{"compound": "Ba3Co4Ga4", "space_group": "#121", "method": "DFT-r2SCAN", "shortest Co–Co distance [angstrom]": 2.36, "nearest-neighbour Co–Ga distance [angstrom]": 2.54, "nearest-neighbour Ba–Ga distance [angstrom]": 3.22}
{"compound": "MgPtAu4", "space_group": "C2/c", "method": "DFT-r2SCAN", "shortest Au–Au distance [angstrom]": 2.85, "nearest-neighbour Mg–Au distance [angstrom]": 2.86, "nearest-neighbour Pt–Au distance [angstrom]": 2.86}
{"compound": "HoBr3", "space_group": "#12", "method": "r2SCAN+rVV10", "nearest-neighbour Ho–Br distance [angstrom]": 2.77}
{"compound": "Ti3Ni", "space_group": "Pm-3n", "method": "DFT-r2SCAN", "shortest Ti–Ti distance [angstrom]": 2.46, "nearest-neighbour Ti–Ni distance [angstrom]": 2.75}
{"compound": "Na2MgPdH6", "space_group": "#123", "method": "DFT-r2SCAN", "nearest-neighbour Pd–H distance [angstrom]": 1.68, "nearest-neighbour Mg–H distance [angstrom]": 1.87, "nearest-neighbour Na–H distance [angstrom]": 2.50}
{"compound": "C10H18CoN2O8", "space_group": "#14", "method": "r2SCAN+rVV10", "nearest-neighbour H–O distance [angstrom]": 0.99, "nearest-neighbour H–C distance [angstrom]": 1.09, "nearest-neighbour C–O distance [angstrom]": 1.25, "nearest-neighbour N–C distance [angstrom]": 1.33, "nearest-neighbour Co–O distance [angstrom]": 2.06}
{"compound": "HfZr2As2", "space_group": "P4/mbm", "method": "DFT-r2SCAN", "nearest-neighbour Zr–As distance [angstrom]": 2.73, "nearest-neighbour Hf–As distance [angstrom]": 2.77}
{"compound": "BaTiF6", "space_group": "#225", "method": "DFT-r2SCAN", "nearest-neighbour Ti–F distance [angstrom]": 1.87, "nearest-neighbour Ba–F distance [angstrom]": 2.60}
{"compound": "Li3CrO4Cl", "space_group": "#129", "method": "DFT-r2SCAN", "nearest-neighbour Cr–O distance [angstrom]": 1.64, "nearest-neighbour Li–O distance [angstrom]": 2.06, "nearest-neighbour Li–Cl distance [angstrom]": 2.30}
{"compound": "BiTaW2O10", "space_group": "Amm2", "method": "DFT-r2SCAN", "nearest-neighbour W–O distance [angstrom]": 1.78, "nearest-neighbour Ta–O distance [angstrom]": 1.91, "nearest-neighbour Bi–O distance [angstrom]": 2.12}
{"compound": "antiperovskite Nd3PbN", "method": "r2SCAN+rVV10", "nearest-neighbour Nd–N distance [angstrom]": 2.50, "nearest-neighbour Nd–Pb distance [angstrom]": 3.54}
{"compound": "Ba2TiS4", "space_group": "#139", "method": "r2SCAN+rVV10", "nearest-neighbour Ti–S distance [angstrom]": 2.37, "nearest-neighbour Ba–S distance [angstrom]": 3.11}
{"compound": "WMnB", "space_group": "C2/m", "method": "DFT-r2SCAN", "shortest B–B distance [angstrom]": 1.86, "nearest-neighbour Mn–B distance [angstrom]": 2.17, "nearest-neighbour W–B distance [angstrom]": 2.30}
{"compound": "Ca6Ga2O", "space_group": "#14", "method": "DFT-r2SCAN", "nearest-neighbour Ca–O distance [angstrom]": 2.40, "nearest-neighbour Ca–Ga distance [angstrom]": 3.03}
{"compound": "RbTl2PuI6", "space_group": "#146", "method": "r2SCAN+rVV10", "nearest-neighbour Pu–I distance [angstrom]": 3.10, "nearest-neighbour Tl–I distance [angstrom]": 3.42, "nearest-neighbour Rb–I distance [angstrom]": 3.53}
{"compound": "Sc10C3Bi4", "space_group": "#139", "method": "DFT-r2SCAN", "nearest-neighbour Sc–C distance [angstrom]": 2.22, "nearest-neighbour Sc–Bi distance [angstrom]": 3.09}